| compound | space group | system | method | remark | energy relative to the most stable terrace site [eV] |
|---|---|---|---|---|---|
| Cu (copper) | Fm-3m | atomic hydrogen adsorbed on the (111) surface, unreconstructed vicinal (557) surface with A-type steps (close-packed, square microfacet), terrace width 12.4 Å, one H per 7.6 Å of step length, H in the hcp hollow site at the terrace center, bound to 3 terrace Cu atoms | RPBE on rescaled PBEsol geometries | not checked against measurements | 0.02 |
| Pt (platinum) | Fm-3m | atomic oxygen adsorbed on the (111) surface, step-bound O* with 2 Pt of the edge row in its first shell, 1 O* per 8.3 Å of close-packed B step (triangular microfacet), unreconstructed vicinal (332), 12.8 Å terraces | r²SCAN+rVV10 on rescaled PBEsol geometries | not checked against measurements | 0.02 |
| Ru (ruthenium) | P6_3/mmc | atomic chlorine adsorbed on the (0001) surface, Cl at a mid-terrace hcp site, coordinated to 3 terrace Ru atoms, one Cl every 8.1 Å along the step direction, B-type step (close-packed, triangular microfacet), unreconstructed stepped (01-19) surface with alternating A/B steps and terraces averaging 10.5 Å wide | PBEsol | not checked against measurements | 0.09 |
| Ag | Fm-3m | adsorbed atomic Cl on the (111) surface, unreconstructed, with the B step (close-packed, with a triangular microfacet), on the vicinal (332) surface with terraces 13.2 Å wide, one Cl per 8.6 Å of step, with Cl at the step, bonded to 2 Ag of the step's edge | PBEsol | not checked against measurements | -0.16 |
| Mo | Im-3m | adsorbed atomic F on the (110) surface, unreconstructed, with the step along [1-11], on the vicinal (5 4 -1) surface with terraces 11.5 Å wide, one F per 8.1 Å of step, with F at the step, bonded to 2 Mo of the step's edge | RPBE on rescaled PBEsol geometries | not checked against measurements | -0.70 |
| Rh | Fm-3m | adsorbed atomic O on the (111) surface, unreconstructed, with the B step (close-packed, with a triangular microfacet), on the vicinal (332) surface with terraces 12.3 Å wide, one O per 8.0 Å of step, with O at the step, bonded to 2 Rh of the step's edge | PBEsol | not checked against measurements | -0.18 |